{"formula": "ordered Mg0.5Hg0.5Se(11-20) slab", "sg": "R3m", "case": "10.7 Å film", "xc": "rVV10", "EA [eV]": 4.71}
{"formula": "Ti2BiAlO6", "sg": "R3", "xc": "GGA-PBEsol", "mass density [g/cm^3]": 6.478, "mean distance to the closest neighbouring atom [Å]": 1.973, "unit-cell parameter a [Å]": 5.275, "c [Å]": 13.65, "mean nearest-neighbour (NN) distance of titanium for a coordination number of 6 [Å]": 2.040}
{"formula": "Al2N6Sc3Y", "sg": "Pm", "xc": "PET-MAD-S 1.6 (machine-learned potential)", "speed of sound (shear waves, polycrystal) [km s⁻¹]": 4.706, "θD from elastic constants [K]": 685.9}
{"formula": "MoNTi(100) slab", "sg": "I-4m2", "case": "8.5 Å film", "xc": "GGA-PBE", "computed band-gap energy [eV]": 0.00}